DFT results

According to optB88-vdW//rev-vdW-DF2, CHOH adsorbed on Mo(110) precovered with 7.1 CO per nm² (1.12 nm² cell) (remark: the same calculation in rev-vdW-DF2 missed its lab check on clean surfaces; an adsorbed state may be short-lived) has a shift in adsorption energy vs. the clean surface (positive if weaker) of 0.11 eV.

At the r²SCAN+rVV10 level, interstitial N at the coincidence interface of C54 TiSi2(001) with two sheets of graphene (one solute atom every 0.59 nm², surface cells coinciding 1:4, rotation angle 0.1°, graphene strained -2.8%/-3.4%, a-shortest, c-longest axis setting) (remark: the same calculation in r2SCAN missed its lab check; an idealized interface, with no sites tried inside the graphene; may depend strongly on the coverage; may not be fully relaxed; the fracture surfaces are metastable) shows a Rice-Wang change in work of separation per solute atom, solute on the TiSi2 fracture surface (negative if embrittling) of -0.71 eV and a W_sep(segregated) − W_sep(clean) per unit area, solute on the TiSi2 fracture surface of -0.19 J m⁻².

According to DD-r²SCAN, aluminum at the hafnium position neighboring yttrium at the hafnium position in ferroelectric orthorhombic HfO2 (most favourable atomic arrangement for each defect charge) (remark: not checked against measurements) has a V_rel (q = 0) of 6.6 Å3, a rate of change of formation energy with (001) in-plane biaxial tensile strain at charge 0 of -83 meV/% and a formation energy change per unit tensile strain under [100] uniaxial stress, defect charge 0 of 11 meV/%.

At the r²SCAN+rVV10 on rev-vdW-DF2 geometries level, an ordered monolayer of the phosphonic acid C8H19O3P (R-PO(OH)2 → RPO3H* + H*, R = octyl, H* on a surface anion) on adsorbate-free β-phase Ga2O3(010) (packing density 2.91 molecules/nm², 2 per supercell) (remark: not checked against measurements; the uncoated surface has a lower, rebuilt form; protons moved, so the layer isn't quite the equation's product; includes a rearrangement of the surface) shows a per-molecule reaction energy ΔEr (from the uncoated surface and gaseous reactant, ΔEr < 0 favorable) of -4.80 eV.

According to DD-PBE0 on HSE06 geometries, vanadium (V, which isn't a vacancy) on Si's site next to interstitial H in 4H-SiC [P63mc] (4H polytype, charge -2, spin 1, on the quasi-cubic site of Si, about Cs symmetry, nucleus: Si with 4 C at 1.82 to 1.90 Å, 3.11 Å from the atom with the most spin, mean of 2 alike) has a local spin population from Voronoi analysis of 0.010 electrons.

According to PBEsol on r²SCAN geometries, tungsten diffusion via vacancies in cubic Al2Au [Fm-3m] (replacing aluminum, with an aluminum-site vacancy as its partner) (remark: not checked against measurements) has an Eb(solute–vacancy), with Eb > 0 for attraction of 0.88 eV.

At the harmonic transition-state theory on optB88-vdW//rev-vdW-DF2 level, CHC* → CH* + C* on Si/Ti-terminated Ti5Si3(0001) (remark: the same calculation in rev-vdW-DF2 missed its lab check on barriers; the program warned about an electronic state) shows a log10 kf(200 °C) in s⁻¹ of -6.4, a log10 kf(300 °C) in s⁻¹ of -2.9 and a log10 kf(400 °C) in s⁻¹ of -0.4.

At the HSE level, nitrogen at the oxygen position neighboring a vacant magnesium site in cubic MgO [Fm-3m] (charge +1, spin 1, about Cs symmetry, nucleus: O with 1 N at 1.30 Å and 4 Mg at 2.16 to 2.45 Å, 1.3 Å from the atom with the most spin) shows a spin-up minus spin-down p occupation in the atom's PAW sphere of 0.267 electrons.

At the r²SCAN ΔSCF on r²SCAN+rVV10 geometries level, a C atom (in a molecule with no bond to the surface; bonded to 3 H and Si) of intact adsorbed SiHMe(OEt)2 on α-cristobalite SiO2(101) with 4.9 single silanols per nm² (coverage 0.61 per nm²) (remark: its lab check passed, but had no case like this) shows a C 1s core-level binding energy (CLBE, from the surface's pre-adsorption vacuum level, aligned to one measured peak) of 290.18 eV.

According to rev-vdW-DF2, the band of the Al-F stretch of F bonded to two Al (mixed with the symmetric Al-F stretch of F bonded to two Al; motion of the slab's own bonds; 20 modes per cell) on fluorinated α-Al2O3(0001), with 15.3 bridging F per nm² (1.4 nm² cell) has a bond length averaged over the stretching bonds of 1.771 Å.

At the B2GP-PLYP-D3(BJ)//ωB97X-D3(BJ) level, the gas-phase dissociative ionization e⁻ + Hf(NMe2)3(OiPr) → Hf(NMe2)2(OiPr) + NMe2⁺ (rearranged) + 2 e⁻ (remark: not checked against measurements) shows a thermochemical reaction threshold ΔE(0 K) of 9.89 eV.

According to HSE, yttrium at the zirconium position in zircon-type ZrSiO4 (spin-polarized, total moment 1 μB at charge state 0 and 0 μB at charge state -1) (remark: depends on the cell's size; such values missed their lab check) has a photoluminescence linewidth at 0 K for recombination of a conduction-band electron with the defect in charge state 0 of 0.69 eV.

According to r²SCAN, beryllium replacing silicon at the Shockley partial of 30° character in cubic Si [Fd-3m] (Burgers vector 1/6⟨112⟩, line along ⟨110⟩, glide plane (111), core structure: glide set, with its core atoms paired along the line, one defect per 15.4 Å of line) has a Be nearest-neighbour distance at the dislocation core (q = -1) of 2.25 Å, a Löwdin atomic charge of Be at the dislocation core (defect charge state -1) of 1.34 e, a m_Hirshfeld(Be) at the dislocation core, q = -1 of 0.12 μB, a separation between the most favourable binding site and the centre of the dislocation core in charge state -1 of 2.0 Å and a ΔV/V (Voronoi) of its most favorable site in the clean core (q = -1) of 8.2 %.

According to RPBE//rev-vdW-DF2, Al(CH3CH(CH2)CH3)F adsorbed on Al-terminated D023-ZrAl3(110) (remark: the same calculation in rev-vdW-DF2 missed its lab check) has a formation energy taking Al(s), CH4(g), HF(g) and H2(g) as the reference states of 1.20 eV.

According to r²SCAN+rVV10, an F atom (bonded to 2 La of the surface) of reacted ClF3 (split into ClF (on La) and 2 × F (on La)) on clean (0001) surface of hexagonal La2O3 (adsorption density 0.83 nm⁻²) (remark: other products may be lower) has a minimum F–La bond distance to the substrate of 2.47 Å, a longest F–La bond length to the surface of 2.49 Å and a height z (z = 0 at the top heavy atom of the adsorbate-free surface) of 0.9 Å.

According to HSEsol, lithium at the gallium position neighboring sulfur at the nitrogen position in wurtzite GaN (most favourable atomic arrangement for each defect charge) (remark: not checked against measurements) has an E(+/0) - E_VBM of 0.32 eV, a pressure derivative of the (+1/0) level position above the valence-band maximum of -4 meV/GPa and a pressure coefficient of the depth of the (+1/0) charge transition level below the conduction band edge of 41 meV/GPa.

At the r²SCAN level, crystalline silicon (Fd-3m) doped to 1.5×10²¹ cm⁻³ with substitutional magnesium (3.12 atomic percent) (neutral dopants arranged periodically, cell fixed to the undoped r2SCAN cell) (remark: not checked against measurements) shows a calculated bandgap variation arising from impurity-induced lattice strain alone of 0.028 eV.

According to r²SCAN+rVV10, a substrate-free Hf0.5Zr0.5O2 film with a thickness of 6 cation layers, cut parallel to the (111) plane of the polar Pca21 crystal (polar axis c, Hf and Zr in alternate planes, 1×2 cell, with 2 × (OH⁻ added on the positive face and H⁺ added on the negative face), doped with 1 Si for Hf per 91 Å² cell, dopants in the outermost cation layer at the polarization's negative face) (remark: not checked against measurements) has a solution energy with α-cristobalite consumed and monoclinic HfO2 released of 0.576 eV per Si.

According to r²SCAN on HSE06 geometries, rhodium at the indium position in cubic In2O3 (charge +1, spin 1/2, on the In site with 6 O at a mean 2.18 Å, about Ci symmetry, nucleus: O with 1 Rh at 2.00 Å and 3 In at 2.21 to 2.28 Å, 2.0 Å from the atom with the most spin, mean of 2 alike) has a ¹⁷O quadrupole coupling constant of -4.28 MHz and a local spin population from Voronoi analysis of 0.042 electrons.

At the r²SCAN level, C on O's site next to Sr on Hf's site in HfZrO4 [Pc] (polar orthorhombic phase, Hf and Zr in alternate (001) planes, charge 0, on the O site with 2 Zr at 2.04 to 2.16 Å and 1 Hf at 2.13 Å) (remark: such values missed their lab check) shows an initial-state O 1s core-level binding energy shift relative to the pristine crystal for an atom 3.0 Å from the defect center of 0.11 eV, an initial-state O 1s core-level binding energy shift relative to the pristine crystal for an atom 3.1 Å from the defect center of -0.60 eV, an initial-state O 1s core-level binding energy shift relative to the pristine crystal for an atom 3.3 Å from the defect center of 0.05 eV, an initial-state O 1s core-level binding energy shift relative to the pristine crystal for an atom 3.7 Å from the defect center of -0.50 eV, an initial-state O 1s core-level binding energy shift relative to the pristine crystal for an atom 3.8 Å from the defect center of 0.00 eV and an initial-state O 1s core-level binding energy shift relative to the pristine crystal for an atom 4.1 Å from the defect center of -0.26 eV.

At the optB88-vdW//rev-vdW-DF2 level, SiH4* dissociation to SiH3* and H* on the Ni/Si-terminated NiSi(111) surface at a preadsorbed CO coverage of 8.6 nm⁻² (supercell area of 1.16 nm²) (remark: not checked against measurements; the surface itself rearranges; the layer rearranges into a higher form than its reference, and a lower one may exist) shows a reaction energy at infinite separation of the adsorbed species of -0.44 eV.

According to LDA on r²SCAN+rVV10 geometries, a substrate-free ZrO2 film with a thickness of 6 cation layers, cut parallel to the (010) plane of the polar Pca21 crystal (polar along c, 2×1 lateral cell, bare faces, 1 Al for Zr with 1 H at interstitial sites per 54 Å², at the outermost cation layer) (remark: not checked against measurements) has an E_sol (from α-Al2O3 and H2O, releasing m-ZrO2) of -0.918 eV per Al and a ΔE_vac(doped) − ΔE_vac(undoped) with ΔE_vac taken as dopant-side face minus far face of -0.89 eV.

According to LAK on r²SCAN geometries, an H atom (neighbours Ga at 1.62 Å (which has 3 O), Zn at 1.94 Å (3 O); nearest O at 2.85 and 2.87 Å) at an O vacancy holding one H (charge +1; as H on metal; the missing O was bonded to 2 Ga and 1 Zn; nearest metals Ga at 1.8 Å, Zn at 2.1 Å, Ga at 2.8 Å, Zn at 2.9 Å and Ga at 3.2 Å) in a-GaZnO (Ga:Zn = 1:1) (remark: such values missed their lab check, which had only other elements; a learned potential made the glass) has a ²H NMR quadrupolar coupling parameter C_Q of 0.078 MHz and an EFG asymmetry parameter η of 0.11.

According to r²SCAN+rVV10, MoO2Cl2 adsorbed on hydroxylated monoclinic ZrO2(001), with 7.5 bridging OH per nm² (coverage 0.93 per nm², intact) (remark: not checked against measurements; partly dissociated, with a bond stretched by over 18%; distant slab atoms move, so it may depend on the cell's size) has an adsorption energy, negative when adsorption is favourable of -2.08 eV.

At the rev-vdW-DF2 level, the reaction Ir(EtCp)(cod)* → Ir(cyclo[C(CHCH3)CHCHCHCH])(cod)* + H* on Ir(211) precovered with 7.7 NH per nm² (1.82 nm² cell, cod: 1,5-cyclooctadiene) shows a carbon-hydrogen distance in the activated complex (bond being broken) of 2.00 Å, an absolute value of the transition-state imaginary frequency, frozen slab of 429 cm-1, a Bader charge on the adsorbate in the transition state (net) of -0.06 e and a zero-point energy contribution to the forward activation barrier of -0.21 eV.

At the HSE level, aluminum at the silicon position neighboring a silicon antisite on the hafnium site in hafnon (HfSiO4) (most favourable atomic arrangement for each defect charge) (remark: the pair may not be bound; not checked against measurements) shows a minimum eigenvalue of the elastic dipole tensor P(q = -3), electron chemical potential at the VBM (positive for a defect that expands the host) of 20.3 eV, a middle eigenvalue of the elastic dipole tensor, charge state -3, EF at the valence band maximum (positive for lattice expansion) of 23.9 eV and a P_max(q = -3, EF = E_VBM), largest eigenvalue of the elastic dipole tensor (positive = expansion) of 34.5 eV.

According to r²SCAN on HSE06 geometries, silver at the zinc position neighboring nitrogen at the oxygen position in zincite (ZnO) (charge -1, spin 1/2, about C3v symmetry, nucleus: O with 4 Zn at 1.95 to 1.99 Å, 3.29 Å from the atom with the most spin, mean of 6 alike) has a ¹⁷O quadrupole coupling constant of -0.34 MHz and a local spin population from Voronoi analysis of -0.001 electrons.

At the rev-vdW-DF2 level, CH3CH2OH(a) → CH3CHOH(a) + H(a) on the Rh(111) surface with a preadsorbed fluorine density of 9.9 atoms/nm² (supercell area of 1.01 nm²) (remark: this method missed its lab check on clean surfaces' barriers; it binds differently on the clean surface) shows a ΔEa,app (covered − clean), with gas-phase reference states of -0.67 eV.

At the GGA-PBEsol level, randomly placed Zr atoms on Cu sites in Cu [Fm-3m] (12.0 per 100 lattice sites) shows a volumetric mass density of 8.77 g/cm3 and a volumetric strain with respect to the ideal crystal with an equal number of sites (error bar of at least 0.5 percentage points) of 12.4 %.

According to HSE06 on r²SCAN geometries, an O atom (bonded to 3 In at 2.06 to 2.15 Å) in a-InGaZnO (In:Ga:Zn = 10:1:1) (defect-free quenched configuration #5) (remark: such values missed their lab check; a learned potential made the glass) has a ¹⁷O quadrupolar coupling constant C_Q of 5.67 MHz.

According to HSE06 on r²SCAN geometries, Cu replacing Ga at the As-core Frank partial of vacancy type in cubic GaAs [F-43m] ((111) stacking fault bounded by a 1/3⟨111⟩ partial running along ⟨110⟩, minimum-energy core found, linear defect density 1 per 16.0 Å) (remark: the same calculation in r2SCAN missed its lab check in Si) has a dislocation binding energy for a Fermi level 0.26 eV above the valence band maximum, positive if attractive of 1.70 eV and a dislocation binding energy for a Fermi level 1.22 eV above the valence band maximum, positive if attractive of 0.72 eV.

According to B3LYP-D4/C-PCM, the first intermediate in the cleavage of the Si–N bond of the SiCN cluster model SiF3-N(CH3)SiH3 by HF2⁻ in water (3 further explicit waters, etchant at 1 mol/L, associative path; at this point: adduct) has a Si–N distance to the leaving group of 1.740 Å.